Simulation summary

* α-GaN, Mg(Ga)–B(Ga), charge 0, C1 symmetry, atom: the defect's B, with 3 N as neighbours: r²SCAN on-site IFC along the stiffest principal axis (rest of the lattice fixed) 29.7 eV/Å², intermediate principal value of the onsite force-constant tensor Φii (all other atoms clamped) 23.5 eV/Å², on-site force constant along the softest direction (all other atoms fixed) 16.1 eV/Å²
* 2H-WSe2 (P63/mmc), O on Se's site next to O on Se's site, 2H polytype, at the measured lattice, charge 0, D3h symmetry, atom: one of the defect's two O, with 3 W and 1 O as neighbours: r²SCAN on-site IFC along the stiffest principal axis (rest of the lattice fixed) 19.9 eV/Å², intermediate principal value of the onsite force-constant tensor Φii (all other atoms clamped) 12.5 eV/Å², on-site force constant along the softest direction (all other atoms fixed) 12.4 eV/Å²
* hexagonal La2O3 (P-3m1), N on O's site next to Si on La's site, charge +3, at a 4-fold site of O, C1 symmetry, atom: the defect's N, with 1 O, 1 Si and 2 La as neighbours: r²SCAN on-site IFC along the stiffest principal axis (rest of the lattice fixed) 35.1 eV/Å², intermediate principal value of the onsite force-constant tensor Φii (all other atoms clamped) 18.3 eV/Å², on-site force constant along the softest direction (all other atoms fixed) 3.47 eV/Å²
* hexagonal BN, O(N)–N(B), at the measured lattice, charge +1, Cs symmetry, atom: the defect's O, with 2 B as neighbours: r²SCAN on-site IFC along the stiffest principal axis (rest of the lattice fixed) 49.8 eV/Å², intermediate principal value of the onsite force-constant tensor Φii (all other atoms clamped) 26.5 eV/Å², on-site force constant along the softest direction (all other atoms fixed) 9.37 eV/Å²